Computed values

At the DFT (r2SCAN) level, LaNi3Al2 in #191 shows a permittivity at 633 nm (ε1) of -3.7 and a permittivity at 633 nm (ε2) of 12.
According to DFT (r2SCAN), Mg5Pt3 in #140 has a permittivity at 633 nm (ε1) of -8.3 and a permittivity at 633 nm (ε2) of 9.7.
At the DFT (r2SCAN) level, Er2Mg2Ru in #139 shows a permittivity at 633 nm (ε1) of -6.6 and a permittivity at 633 nm (ε2) of 20.
According to DFT (r2SCAN), Ta3AuC2 in #194 has a permittivity at 633 nm (ε1) of -4.2 and a permittivity at 633 nm (ε2) of 28.
At the DFT (r2SCAN) level, LaCoAl4Si2 in P4/mmm shows a permittivity at 633 nm (ε1) of 4.5 and a permittivity at 633 nm (ε2) of 26.
At the DFT (r2SCAN) level, La2Mg4NiRu in Amm2 shows a permittivity at 633 nm (ε1) of -2.8 and a permittivity at 633 nm (ε2) of 21.
At the DFT (r2SCAN) level, Zr4CuSi4 in #12 shows a permittivity at 633 nm (ε1) of 4.2 and a permittivity at 633 nm (ε2) of 20.
According to DFT (r2SCAN), Sc2Ir3Si in #194 has a permittivity at 633 nm (ε1) of 3.4 and a permittivity at 633 nm (ε2) of 23.
According to DFT (r2SCAN), MgCoSi in #129 has a permittivity at 633 nm (ε1) of -3.0 and a permittivity at 633 nm (ε2) of 16.
At the DFT (r2SCAN) level, BaRuAsF in #129 shows a permittivity at 633 nm (ε1) of 11 and a permittivity at 633 nm (ε2) of 20.
At the DFT (r2SCAN) level, ScZrAl2 in #47 shows a permittivity at 633 nm (ε1) of 1.2 and a permittivity at 633 nm (ε2) of 19.
According to DFT (r2SCAN), Y2RuIr in #123 has a permittivity at 633 nm (ε1) of -3.6 and a permittivity at 633 nm (ε2) of 9.4.
According to DFT (r2SCAN), RhPt3Cu2 in P4/mmm has a permittivity at 633 nm (ε1) of -15 and a permittivity at 633 nm (ε2) of 22.
At the DFT (r2SCAN) level, Ca2Pt6Ge3 in #189 shows a permittivity at 633 nm (ε1) of -0.07 and a permittivity at 633 nm (ε2) of 16.
According to DFT (r2SCAN), V6CoNi in #200 has a permittivity at 633 nm (ε1) of -15 and a permittivity at 633 nm (ε2) of 41.
At the DFT (r2SCAN) level, Ti6IrCu in #139 shows a permittivity at 633 nm (ε1) of -4.1 and a permittivity at 633 nm (ε2) of 24.